Formula	Case	Functional	Remark	Result
amorphous indium-zinc oxide (2:1 In:Zn)	O atom (bonded to 3 In and 1 Zn; 3.28 Å from the defect) at two interstitial H from a split H2 (charge 0; as one H on metal and a hydroxyl; the metals nearest to either H are Zn at 1.8 Å, In at 2.0 Å, Zn at 2.5 Å, In at 2.6 Å and In at 2.6 Å)	LAK on r2SCAN geometries	such values missed their lab check; a learned potential made the glass	¹⁷O C_Q -1.69 MHz
a-InGaZnO (In:Ga:Zn = 1:2:1)	O atom (bonded to 2 In and 1 Ga; 3.21 Å from the defect) at an O vacancy (charge 0; the missing O was bonded to 2 In and 1 Ga; nearest metals Zn at 1.5 Å, Ga at 1.8 Å, In at 2.2 Å, In at 2.4 Å and In at 3.7 Å)	r2SCAN	such values missed their lab check; a learned potential made the glass	¹⁷O C_Q 6.15 MHz; EFG asymmetry parameter η 0.06
amorphous indium-gallium oxide (1:5 In:Ga)	O atom (bonded to 1 In and 2 Ga; 3.72 Å from the defect) at an O vacancy with one H 3.0 Å away (charge -1; as H on metal; the missing O was bonded to 3 Ga; the metals nearest to the vacant site are Ga at 1.4 Å, Ga at 1.7 Å, Ga at 2.2 Å, Ga at 3.5 Å and Ga at 3.5 Å)	LAK on r2SCAN geometries	such values missed their lab check; a learned potential made the glass; metals trap two of the electrons, and in HSE06 such forms are almost never as stable as charge +1; includes a lasting rearrangement of the glass	¹⁷O C_Q 3.82 MHz
amorphous gallium-zinc oxide (1:5 Ga:Zn)	O atom (bonded to 4 Zn; 2.86 Å from the defect) at an O vacancy with one H 2.3 Å away (charge -1; as H on metal; the missing O was bonded to 2 Ga and 1 Zn; the metals nearest to the vacant site are Ga at 1.6 Å, Ga at 1.8 Å, Zn at 2.5 Å, Zn at 2.9 Å and Zn at 3.3 Å)	HSE06 on r2SCAN geometries	such values missed their lab check; a learned potential made the glass; metals trap two of the electrons, and in HSE06 such forms are almost never as stable as charge +1; the sign means little, as η is near 1	¹⁷O C_Q -1.31 MHz
amorphous indium-zinc oxide (1:2 In:Zn)	O atom (bonded to 1 In and 3 Zn; 4.00 Å from the defect) at interstitial H (charge +1; as a hydroxyl; nearest metals Zn at 2.3 Å, Zn at 2.4 Å, Zn at 2.5 Å, In at 2.6 Å and Zn at 2.7 Å)	LAK on r2SCAN geometries	such values missed their lab check; a learned potential made the glass; includes a lasting rearrangement of the glass	¹⁷O C_Q 0.65 MHz
amorphous In-Ga-Zn oxide (In:Ga:Zn = 2:1:3)	O atom (bonded to 2 In, 1 Ga and 1 Zn at 1.89 to 2.25 Å), defect-free, quenched sample 4	LAK on r2SCAN geometries	such values missed their lab check; a learned potential made the glass	¹⁷O C_Q -3.93 MHz
a-InGaZnO (In:Ga:Zn = 2:1:2)	O atom (bonded to 2 In and 1 Ga; 3.43 Å from the defect) at an O vacancy holding one H (charge +1; as H on metal; the missing O was bonded to 2 In and 1 Zn; nearest metals In at 2.1 Å, Zn at 2.5 Å, Zn at 2.6 Å, In at 2.7 Å and Zn at 3.2 Å)	LAK on r2SCAN geometries	such values missed their lab check; a learned potential made the glass	¹⁷O C_Q 4.78 MHz
amorphous indium-gallium oxide (1:2 In:Ga)	O atom (bonded to 3 Ga at 1.82 to 2.04 Å), pristine structure from quench run 3	r2SCAN with semicore states	such values missed their lab check; a learned potential made the glass	¹⁷O C_Q 5.25 MHz
amorphous Ga2O3	O atom (bonded to 3 Ga; 3.65 Å from the defect) at an O vacancy (charge 0; the missing O was bonded to 3 Ga; nearest metals Ga at 1.7 Å, Ga at 1.7 Å, Ga at 2.1 Å, Ga at 3.1 Å and Ga at 3.2 Å)	HSE06 on r2SCAN geometries	such values missed their lab check; a learned potential made the glass	¹⁷O C_Q 4.94 MHz
a-InGaZnO (In:Ga:Zn = 3:1:1)	O atom (bonded to 1 In, 1 Ga and 1 Zn; 1.75 Å from the defect) at interstitial H (charge -1; as a hydroxyl; nearest metals Zn at 2.5 Å, Ga at 2.7 Å, In at 2.7 Å, Zn at 2.7 Å and In at 2.9 Å)	r2SCAN	such values missed their lab check; a learned potential made the glass; it may ionize in a larger cell; metals trap two of the electrons, and in HSE06 such forms are almost never as stable as charge +1	¹⁷O C_Q 3.73 MHz; EFG asymmetry parameter η 0.63
a-InGaZnO (In:Ga:Zn = 3:2:1)	O atom (bonded to 1 In and 2 Ga; 3.03 Å from the defect) at an O vacancy (charge +2; the missing O was bonded to 1 In and 2 Ga; nearest metals In at 1.9 Å, Ga at 2.2 Å, Ga at 2.7 Å, Ga at 3.4 Å and Ga at 3.5 Å)	HSE06 on r2SCAN geometries	such values missed their lab check; a learned potential made the glass; includes a lasting rearrangement of the glass	¹⁷O C_Q 4.10 MHz
amorphous In-Ga oxide (In:Ga = 1:1)	O atom (bonded to 2 In and 1 Ga at 1.86 to 2.18 Å), defect-free, quenched sample 7	r2SCAN with semicore states	such values missed their lab check; a learned potential made the glass	¹⁷O C_Q 5.04 MHz
a-InGaZnO (In:Ga:Zn = 4:1:1)	O atom (bonded to 3 In and 1 Ga at 1.89 to 2.34 Å), pristine structure from quench run 6	LAK on r2SCAN geometries	such values missed their lab check; a learned potential made the glass	¹⁷O C_Q -2.23 MHz
amorphous gallium-zinc oxide (1:1 Ga:Zn)	O atom (bonded to 2 Ga and 1 Zn; 3.13 Å from the defect) at an O vacancy holding one H (charge -1; as H on metal; the missing O was bonded to 2 Ga and 1 Zn; nearest metals Zn at 1.7 Å, Ga at 1.7 Å, Ga at 2.1 Å, Zn at 3.4 Å and Ga at 3.5 Å)	r2SCAN	such values missed their lab check; a learned potential made the glass; metals trap two of the electrons	¹⁷O C_Q 5.49 MHz; EFG asymmetry parameter η 0.63
a-InGaZnO (In:Ga:Zn = 2:3:1)	O atom (bonded to 1 In and 2 Ga; 2.59 Å from the defect) at interstitial H (charge -1; as H on metal; nearest metals Ga at 1.7 Å, Zn at 1.8 Å, Ga at 2.7 Å, Ga at 3.1 Å and In at 3.2 Å)	r2SCAN	such values missed their lab check; a learned potential made the glass; usually not the lowest form at this charge	¹⁷O C_Q 5.01 MHz; EFG asymmetry parameter η 0.65
InGaZnO4 (amorphous, quench rate = 3 K/ps)	O atom (bonded to 3 In and 1 Ga; 3.03 Å from the defect) at an O vacancy holding one H (charge -1; as H on metal; the missing O was bonded to 1 In, 1 Ga and 1 Zn; nearest metals Ga at 1.6 Å, In at 1.9 Å, Zn at 1.9 Å, Ga at 3.2 Å and In at 3.5 Å)	HSE06 on r2SCAN geometries	such values missed their lab check; a learned potential made the glass; metals trap two of the electrons, and in HSE06 such forms are almost never as stable as charge +1; includes a lasting rearrangement of the glass	¹⁷O C_Q 3.47 MHz